Calculated properties

Within DFT (LDA), a (11-20) slab of YZrP2 in R-3m, no. 166 (film thickness 13.3 Å) is found to have a computed band gap of 0.00 eV.
Within HISS, a (001) slab of Ti3Zn2O in P4132, no. 213 (film thickness 5.1 Å) is found to have a computed band gap of 0.00 eV.
A (100) slab of LaCuS2 in Pnma, no. 62 (film thickness 21.5 Å) was studied in hybrid DFT (HSE06), where its computed band gap equals 2.74 eV.
Sc2CdS4 thiospinel was studied in hybrid DFT (HSE06), where its computed band gap equals 1.95 eV. When it is measured, the band gap is 2.3 eV (spinel).